Simulation summary

Q: What does DFT-HSE06 give for a Co substitutional on Si (Co_Si) in 3C-carborundum (F-43m) (3C polytype, charge -2, spin 3/2, about Td symmetry, nucleus: Co with 4 C at 2.02 Å, part of the defect and with the most spin) (remark: transition-metal guests' couplings missed their lab check; the orbital term is left out, and may be large)?
A: The principal ⁵⁹Co hyperfine value (smallest in size) is -82.4 MHz, the principal ⁵⁹Co hyperfine value (middle in size) is -82.4 MHz, the principal ⁵⁹Co hyperfine value (largest in size) is -82.4 MHz and the core-polarization part of the isotropic ⁵⁹Co hyperfine coupling is -194 MHz.